- AlGa₂InSb₂As₂ (space group Cm): r²SCAN cell volume per atom 27.2 Å^3/atom
- Ge₃Sn₂SiN₈ (space group Pm): vdW-DF-C09 cell volume per atom 13.6 Å^3/atom